First-principles data

| Compound | Symmetry | Case | Functional | Result |
|---|---|---|---|---|
| RhPt8 | I4/mmm | - | r²SCAN | formation energy from the elements 0.00 eV per atom |
| MoSr3O6 | P2_1/c, No. 14 | at 8 GPa | HSE06 | calculated band gap 3.77 eV |